Calculated properties

Task: estimate the HSE result for a neutral Se antisite on the Te site (site 2 of 4) in In6GaTe4Se3 (Cm) (42-atom cell, from the pure elements) (remark: doubtful: it includes the strain energy of another functional's geometry).
Answer: E_f -0.23 eV

Q: What does GGA-PBEsol give for a neutral Ga antisite on the Nb site in Nb2Ga3Al3 (P-4m2) (32-atom cell, from the pure elements)?
A: The E_f is 3.01 eV.

Q: What does LDA give for a neutral Al vacancy in NiAl6 (R-3) (63-atom cell, Ni-rich) (remark: doubtful: it includes the strain energy of another functional's geometry)?
A: The E_f is 0.61 eV.

Q: What does GGA-PBEsol give for a neutral Fe vacancy (next to 3 Fe, 8 Ni and 1 Pd) in Fe4PdNi5 (Pmmm) (40-atom cell, from the pure elements)?
A: The E_f is 1.97 eV.

Q: What does PET-MAD-S 1.6 (machine-learned potential) give for a neutral Ga vacancy (site 2 of 3) in Ba2Pt3PdGa4 (C222) (30-atom cell, from the pure elements)?
A: The E_f is 1.53 eV.

Q: What does GGA-PBEsol give for a neutral Sb vacancy (4-fold site) in Ca2Pd4ZnSb3 (P-4m2) (30-atom cell, from the pure elements)?
A: The E_f is 1.89 eV.

Q: What does r²SCAN give for a neutral Te vacancy (next to 3 Zr) in Hf4ZrS8Te2 (P3m1) (45-atom cell, from the pure elements) (remark: doubtful: it includes the strain energy of another functional's geometry)?
A: The E_f is 2.17 eV.

Task: estimate the MACE-MPA-0 (machine-learned potential) result for a neutral native Sb interstitial in La5YSb6 (C2/m) (36-atom cell, from the pure elements).
Answer: E_f 2.11 eV

Q: What does PET-OMat-S (machine-learned potential) give for a neutral native B interstitial in GaAlBN3 (Cmc2_1) (24-atom cell, from the pure elements)?
A: The E_f is 3.97 eV.

Task: estimate the HSE result for a neutral Zr antisite on the Y site (site 2 of 2) in Y2MnZrS6 (R3) (30-atom cell, from the pure elements) (remark: doubtful: it includes the strain energy of another functional's geometry).
Answer: E_f 1.83 eV

Task: estimate the HSE result for a neutral native Li interstitial in Li2BaMnV2O8 (P-3) (42-atom cell, from the pure elements).
Answer: E_f -0.29 eV

Q: What does r²SCAN give for a neutral Kr interstitial defect in Zr2S (P6_3/mmc) (24-atom cell, S-rich)?
A: The E_f is 7.72 eV.